| formula | space group | case | theory | V/N [Å³ per atom] |
|---|---|---|---|---|
| Br5IK2Th | Cm, #8 | - | rVV10 | 40.3 |
| Al5Ge3Sr2 | P-4m2, #115 | - | r²SCAN+rVV10 | 22.1 |
| RbLiCl2 | P4/nmm | +0.8% uniaxial strain along [001] | PBEsol | 25.5 |
| YAu2Ge2 | I4/mmm | - | HSE06 | 19.7 |